Simulation summary

compound; symmetry; system; theory; remark; result
monoclinic Ca₂Ti₃O₈(110) surface; C2/m, no. 12; 15.7 Å film; DFT-r2SCAN; -; electron affinity 3.1 eV
orthorhombic dicobalt silicide; -; zinc incorporated on the cobalt sublattice (site 2 of 2), 1 in 16; DFT-r2SCAN; -; "lattice constant a 4.886 Å; lattice constant b 3.700 Å; lattice constant c 7.035 Å; mean distance from the doped site to its 13 nearest neighbours 2.555 Å; change in volume per atom 1.531 %"
rhombohedral Y₂SbTe; R3̄m, no. 166; neutral antimony-site vacancy, 28-atom cell, from the pure elements; MS-B86bl; doubtful: it includes the strain energy of another functional's geometry; formation energy 3.4 eV
Mg4Hf3ZrNi8; I4/mmm; -; PET-OMat-S (machine-learned potential); -; "transverse speed of sound in a polycrystal 2.339 km/s; elastic Debye temperature 315.9 K"
monoclinic Pb₂CdO₂Cl₂; C2/m, no. 12; atomically thin sheet, 2 layers; r²SCAN+rVV10; -; ionization energy 6.0 eV
monoclinic divanadium trioxide(100) surface; C2/m, no. 12; 19.9 Å film; EV93; -; density of states within about 0.2 eV of the Fermi level 0.598 states/eV per atom
orthorhombic Ta₃Pd(100) surface; Cmmm, no. 65; 3.4 Å film; DFT-PBEsol; -; calculated band gap 0.0 eV
tetragonal Y₄SiGeS₂(100) surface; I4̄m2, no. 119; 5.6 Å film; r²SCAN+SOC; doubtful: it includes the strain energy of another functional's geometry; surface energy 0.8 J/m²
tetragonal LaPd₄In₂; I4/mmm, no. 139; -; MACE-MPA-0 (machine-learned potential); -; "shear modulus (Hill average) 33.28 GPa; Young's modulus (Hill average) 89.55 GPa; elastic constant C11 150.8 GPa; elastic constant C12 83.14 GPa; elastic constant C13 62.04 GPa; elastic constant C33 153.4 GPa"
trigonal Sr₃ZrFe₂O₉; P3̄m1, no. 164; neutral strontium-site vacancy (site 1 of 2), 45-atom cell, from the pure elements; DFT-r2SCAN; -; formation energy 8.5 eV
Mg2YIn3; C2/m; Zn substituting for In (next to 4 In, 4 Mg and 4 Y), 1 in 18; DFT-PBEsol; -; density of states within about 0.4 eV of the Fermi level 0.405 states/eV per atom
hexagonal InSnSb(112̄0) surface; P6₃mc, no. 186; 6.4 Å film; DFT-PBEsol; -; work function 4.0 eV
monoclinic Sr₂CuAgZn; Cm, no. 8; -; DFT-HSE06; -; calculated band gap 0.0 eV
monoclinic Sn₃Sb₄; C2/m, no. 12; bismuth incorporated on the tin sublattice (site 1 of 3), 1 in 18; DFT-PBEsol; -; "lattice constant a 7.514 Å; lattice constant b 4.320 Å; lattice constant c 25.00 Å; mean distance from the doped site to its 6 nearest neighbours 3.138 Å; change in volume per atom 0.319 %"
orthorhombic URuSi; Pnma, no. 62; lanthanum incorporated on the uranium sublattice, 1 in 8; DFT-PBEsol; doubtful: the cells may be in different spin or electronic states, so their differences needn't come from the stated change; density of states within about 0.4 eV of the Fermi level 1.348 states/eV per atom
monoclinic InAlTeS₂; Cm, no. 8; -; HSE06+D3(BJ); -; calculated band gap 1.4 eV